Crystal; Space group; System; Functional; Calculated minimum vertical band gap [eV]
GeSi5N8; Pm; +0.75% biaxial strain in the (001) plane; DFT-LDA; 3.863